According to DFT (r2SCAN), Ca2Ni2Ga (No. 15) has a wavelength (dip in reflectance) of 420 nm and a reflectance (dip in reflectance) of 48 %. According to DFT (r2SCAN), B2 LuMg has a mean Bader basin volume (Lu) of 26.3 Å³ and a mean Bader basin volume (Mg) of 25.1 Å³. According to hybrid DFT (HSE06), tungsten bronze Ba3TiNb4O15 has a calculated band gap of 3.83 eV. According to DFT (r2SCAN), Sr2FeCrAsO3 (P4/nmm) has a shear modulus of 63.7 GPa, a Young's modulus of 157 GPa, a Poisson ratio of 0.23, a density of 5.52 g/cm³, a hydrostatic bulk modulus of 93.6 GPa and a universal anisotropy index of 0.26. At the DFT (r2SCAN) level, SrAgP (No. 194) shows a distance to the next valence band of 0.00 eV. At the r2SCAN+SOC level, V3Fe2N (No. 213) shows an orbital moments (spins along a, Fe) of 0.040 μB. According to DFT (r2SCAN), Sc3Hf5P8 (R-3m) has a states at Fermi level with spin-orbit coupling of 0.36 per eV per atom and a cohesive energy with spin-orbit coupling of 5.85 eV/atom. According to DFT (r2SCAN), Ti4FeAl2O (No. 164) has a volume of 14.1 Å³/atom.